Simulation summary

CsTe2O6 [R-3m], +1% biaxial strain in the (11-20) plane; PET-MAD-S 1.6 (machine-learned potential) (remark: doubtful); energy difference ΔE with respect to the unstrained lattice: 2.499 meV per atom; half-trace of the in-plane stress tensor (compression negative): 2.476 GPa
monoclinic Ga2Al2SiO8 [C2/m, monoclinic], under biaxial strain of -0.8% in the (001) plane; GGA-PBE; energy difference ΔE with respect to the unstrained lattice: 1.569 meV per atom; half-trace of the in-plane stress tensor (compression negative): -2.750 GPa
tetragonal perovskite SrZrO3, +1.6% strain along the [001] axis, no transverse cell relaxation; rigid-ion Morse (force field); energy difference ΔE with respect to the unstrained lattice: 4.383 meV per atom; uniaxial stress (tension positive): 5.971 GPa
Mg2TiO4 [P4122], -4.5% biaxial strain in the (001) plane; AM05; energy difference ΔE with respect to the unstrained lattice: 30.45 meV per atom; half-trace of the in-plane stress tensor (compression negative): -10.38 GPa
rhombohedral ZrTaNbVC4 [R3m, rhombohedral], under biaxial strain of +3% in the (0001) plane; PET-OMat-S (machine-learned potential); energy difference ΔE with respect to the unstrained lattice: 29.98 meV per atom; half-trace of the in-plane stress tensor (compression negative): 13.89 GPa
ZrCrN2 [P4/mmm], +2.25% biaxial strain in the (001) plane, other dimensions held; PET-OMat-S (machine-learned potential); energy difference ΔE with respect to the unstrained lattice: 15.52 meV per atom; half-trace of the in-plane stress tensor (compression negative): 9.362 GPa
TiMo [C2/m], +0.75% uniaxial strain along [001]; EAM (force field); energy difference ΔE with respect to the unstrained lattice: 0.353 meV per atom; uniaxial stress (tension positive): 0.898 GPa
monoclinic ordered InAs0.625Sb0.375 [Pm, monoclinic], under biaxial strain of +3% in the (100) plane; PET-OMat-S (machine-learned potential); energy difference ΔE with respect to the unstrained lattice: 14.83 meV per atom; half-trace of the in-plane stress tensor (compression negative): 2.380 GPa
trigonal GaAl2As3 [P3m1, trigonal], under biaxial strain of -2.4% in the (0001) plane; GGA-PBEsol; energy difference ΔE with respect to the unstrained lattice: 13.79 meV per atom; half-trace of the in-plane stress tensor (compression negative): -4.121 GPa
trigonal Sc2InN3 [P-3m1, trigonal], applied [0001]–[1-100] shear of +2.4%; MACE-MPA-0 (machine-learned potential); energy difference ΔE with respect to the unstrained lattice: 2.239 meV per atom; shear stress σ_s: 2.492 GPa
wurtzite AlN [P63mc], -2.4% biaxial strain in the (0001) plane, other dimensions held; MEAM (force field); energy difference ΔE with respect to the unstrained lattice: 21.38 meV per atom; half-trace of the in-plane stress tensor (compression negative): -14.50 GPa
TiWO5 [Pmn21], +1.2% shear strain between [100] and [001]; PET-OMat-S (machine-learned potential); energy difference ΔE with respect to the unstrained lattice: 0.129 meV per atom; shear stress σ_s: 0.237 GPa
tetragonal ordered In0.75Ga0.25P [P-4m2, tetragonal], under biaxial strain of +0.8% in the (001) plane; GFN1-xTB (tight binding); energy difference ΔE with respect to the unstrained lattice: 0.825 meV per atom; half-trace of the in-plane stress tensor (compression negative): 0.650 GPa
monoclinic ordered LaTa0.5Nb0.5O4 [P2, monoclinic], uniaxial strain ∥ [001]: -1%; MACE-MPA-0+D3(BJ) (machine-learned potential); energy difference ΔE with respect to the unstrained lattice: 0.721 meV per atom; uniaxial stress (tension positive): -1.630 GPa
monoclinic ordered Sn0.2Ge0.8Se0.2Te0.8 [Cm, monoclinic], under biaxial strain of -1% in the (100) plane; r²SCAN+rVV10; energy difference ΔE with respect to the unstrained lattice: 1.055 meV per atom; half-trace of the in-plane stress tensor (compression negative): -0.619 GPa
tetragonal CaTiO3 [I4/mcm, tetragonal], under biaxial strain of +1.2% in the (001) plane; rigid-ion Morse (force field); energy difference ΔE with respect to the unstrained lattice: 2.692 meV per atom; half-trace of the in-plane stress tensor (compression negative): 3.142 GPa
orthorhombic Ta3W2C5 [Immm, orthorhombic], under biaxial strain of +1% in the (001) plane; MACE-MPA-0 (machine-learned potential); energy difference ΔE with respect to the unstrained lattice: 4.238 meV per atom; half-trace of the in-plane stress tensor (compression negative): 6.152 GPa
rhombohedral Li2TaOsO6 [R3, rhombohedral], under biaxial strain of -2.4% in the (0001) plane; PET-OMat-S (machine-learned potential); energy difference ΔE with respect to the unstrained lattice: 8.335 meV per atom; half-trace of the in-plane stress tensor (compression negative): -5.304 GPa
rhombohedral ordered Hg0.5Zn0.5Te [R3m, rhombohedral], under biaxial strain of +2.4% in the (0001) plane; GGA-PBEsol; energy difference ΔE with respect to the unstrained lattice: 8.623 meV per atom; half-trace of the in-plane stress tensor (compression negative): 1.843 GPa
monoclinic ordered CoGe0.5Si0.5 [P2_1, monoclinic], uniaxial strain ∥ [001]: -1.2%; PET-MAD-S 1.6+D3(BJ) (machine-learned potential); energy difference ΔE with respect to the unstrained lattice: 1.314 meV per atom; uniaxial stress (tension positive): -3.301 GPa
brookite TiO2, under biaxial strain of +2.4% in the (001) plane; GFN1-xTB (tight binding); energy difference ΔE with respect to the unstrained lattice: 9.228 meV per atom; half-trace of the in-plane stress tensor (compression negative): 6.229 GPa
Al2AsSb [R3m], -3% uniaxial strain along [0001]; GGA-PBEsol; energy difference ΔE with respect to the unstrained lattice: 7.836 meV per atom; uniaxial stress (tension positive): -3.148 GPa
monoclinic ordered Ga1.5Al0.5O3 [Cm, monoclinic], uniaxial strain ∥ [001]: +1.5%; GFN1-xTB (tight binding); energy difference ΔE with respect to the unstrained lattice: 1.324 meV per atom; uniaxial stress (tension positive): 2.553 GPa
sinoite (Si2N2O), under biaxial strain of +2% in the (001) plane; GGA-PBEsol (remark: doubtful); energy difference ΔE with respect to the unstrained lattice: 10.13 meV per atom
enargite (Cu3AsS4), (001)-plane biaxial strain: +1.5%, cell clamped out of plane; GGA-PBE; energy difference ΔE with respect to the unstrained lattice: 3.288 meV per atom; half-trace of the in-plane stress tensor (compression negative): 2.404 GPa
tetragonal MoSiC2 [P-4m2, tetragonal], under biaxial strain of +2% in the (001) plane; GGA-PBE (remark: doubtful); energy difference ΔE with respect to the unstrained lattice: 8.106 meV per atom
calcite-type ScBO3, under biaxial strain of +2% in the (11-20) plane; CHGNet 0.3.0 (machine-learned potential); energy difference ΔE with respect to the unstrained lattice: 6.010 meV per atom; half-trace of the in-plane stress tensor (compression negative): 4.646 GPa
tetragonal Sr2TiNbO6 [P4/mmm, tetragonal], under biaxial strain of +1.5% in the (001) plane; PET-OMat-S (machine-learned potential); energy difference ΔE with respect to the unstrained lattice: 6.243 meV per atom; half-trace of the in-plane stress tensor (compression negative): 4.981 GPa
trigonal ordered ZnSe0.5S0.5 [P3m1, trigonal], uniaxial strain ∥ [11-20]: +2%; Stillinger-Weber (force field); energy difference ΔE with respect to the unstrained lattice: 2.248 meV per atom; uniaxial stress (tension positive): 1.708 GPa
tetragonal WGe2 [I4/mmm, tetragonal], under biaxial strain of +1% in the (100) plane; CHGNet 0.3.0 (machine-learned potential); energy difference ΔE with respect to the unstrained lattice: 1.586 meV per atom; half-trace of the in-plane stress tensor (compression negative): 1.395 GPa
orthorhombic Cd2HgSTe2 [Imm2, orthorhombic], uniaxial strain ∥ [001]: -0.8%; r²SCAN; energy difference ΔE with respect to the unstrained lattice: 0.171 meV per atom; uniaxial stress (tension positive): -0.166 GPa
tetragonal NiGa2Se4 [I-42m, tetragonal], under biaxial strain of -0.5% in the (001) plane; SevenNet-0 (machine-learned potential); energy difference ΔE with respect to the unstrained lattice: 0.196 meV per atom; half-trace of the in-plane stress tensor (compression negative): -0.264 GPa